r2SCAN with HSE06 band edges predicts that a S antisite on the Al site in Ag2AlBS4 [I-4, no. 82] (remark: further charges may be stable) has an E(0/-1) - E_VBM of 1.05 eV, an E_CBM - E(0/-1) of 2.18 eV, an E(-1/-3) - E_VBM of 2.08 eV and an E_CBM - E(-1/-3) of 1.15 eV. PBE0 predicts that a complex of a Ga dopant on a Si site and a C dopant on an O site in alpha-quartz silicon(IV) oxide [P3221, no. 154] (remark: C_O–Ga_Si can rearrange into a lower defect) has an E(0/-1) - E_VBM of 4.59 eV and an E(-1/-2) - E_VBM of 6.35 eV. r2SCAN with HSE06 band edges predicts that an As antisite on the Ga site in wurtzite gallium monoarsenide [P63mc, no. 186] (remark: further charges may be stable) has an E(+2/+1) - E_VBM of 0.19 eV, an E_CBM - E(+2/+1) of 1.15 eV, an E(+1/0) - E_VBM of 0.60 eV and an E_CBM - E(+1/0) of 0.75 eV. HSE06 gives an In-site vacancy in La3InO6 [Cmc21, no. 36] an E(-1/-3) - E_VBM of 1.80 eV and an E_CBM - E(-1/-3) of 2.48 eV. DD-RSH-CAM predicts that an Al dopant on a Mg site in BaMg2Sb2 [P-3m1, no. 164] has an E(+1/0) - E_VBM of 1.44 eV and an E_CBM - E(+1/0) of 0.02 eV. HSE06 gives a Be dopant on a B site in Sr7Hf(BO3)6 [R-3, no. 148] an E(+1/0) - E_VBM of 0.92 eV, an E_CBM - E(+1/0) of 5.21 eV, an E(0/-1) - E_VBM of 1.38 eV and an E_CBM - E(0/-1) of 4.74 eV. r2SCAN with HSE06 band edges gives N on S's site in IrS2 [Pnma] (site 4c at 0.26 0.25 0.68) an E(0/-1) - E_VBM of 0.05 eV and an E_CBM - E(0/-1) of 1.08 eV. r2SCAN with HSE06 band edges predicts that a Li dopant on a Zn site in Y2ZnO4 [C2/m, no. 12] has an E(0/-1) - E_VBM of 1.00 eV and an E_CBM - E(0/-1) of 3.63 eV.